DFT (r2SCAN) gives a (100)-oriented surface of Cs3AgF4 (space group Immm) (10.1 Å film) an electron affinity of 1.25 eV.

HSE03+SOC gives a (110)-oriented surface of TaPtZn2 (space group P4mm) (6.0 Å film) a calculated band gap of 0.00 eV.

DFT (r2SCAN) predicts that Ag substituting for Mg in hcp Mg (space group P63/mmc) (1 in 36) (remark: doubtful: the k-mesh, or the interpolation on it, may be too coarse) has a lattice constant a of 3.171 Å and a lattice constant c of 5.068 Å.

hybrid DFT (HSE06) gives the (101) surface of RaZnPF (space group P4/nmm) (7.6 Å film) an electron affinity of 2.64 eV.

DFT (PBEsol) predicts that Ba2ZnSn (space group P2_1/m) has a lowest optical phonon at the zone centre (negative if imaginary) of 34.81 cm⁻¹.

AM05 predicts that the neutral Br vacancy in Cs2ScCoBr6 (space group P-3m1) (30-atom cell) has a net spin moment of the cell of 5 μB and a largest spin moment on one atom of 1.909 μB.

DFT (r2SCAN) predicts that a (11-20)-oriented surface of Zr2S (space group P-3m1) (3.5 Å film) has a mean distance to the nearest neighbour of 2.579 Å, a distance between the film's outermost nuclei of 2.950 Å and a shortest distance between two atoms of 2.579 Å.

HISS+SOC predicts that the (110) surface of RbAg3Te2 (space group C2/m) (4.3 Å film) has an electron affinity of 2.11 eV.

SevenNet-0 (machine-learned potential) predicts that Ti4InGeC2 (space group P-6m2) (remark: without LO-TO splitting) has a top optical phonon of 519 cm⁻¹.

PET-OMAD-S (machine-learned potential) gives K2Cu2SiC3 (space group I4mm) a volume of 25.0 Å³ per atom.

hybrid DFT (HSE06) gives a neutral Ba vacancy in BaPtZn4 (space group Pmma) (24-atom cell) a density of states within about 0.4 eV of the Fermi level of 0.404 states/eV per atom.

HSE12s predicts that a (110)-oriented surface of HgZnTe2 (space group I-42d) (8.9 Å film) has a calculated band gap of 1.92 eV.

HISS predicts that a (10-11)-oriented surface of RaAs2O6 (space group P-31m) (3.5 Å film) has a calculated band gap of 6.37 eV.

hybrid DFT (HSE06) gives the (010) surface of V9Cu (space group Cmmm) (7.9 Å film) a work function of 4.59 eV.

DFT (r2SCAN) predicts that a (110)-oriented surface of RbSnCl2I (space group P-1) (9.2 Å film) has a surface energy of 0.09 J/m².

SCAN+rVV10 predicts that neutral Hf on the Al site in HfFe4Al (space group F-43m) (24-atom cell) has a density of states within about 0.4 eV of the Fermi level of 0.634 states/eV per atom, a spin polarisation near the Fermi level of -3.73 %, a net spin moment of the cell of 27.8 μB and a largest spin moment on one atom of 1.987 μB.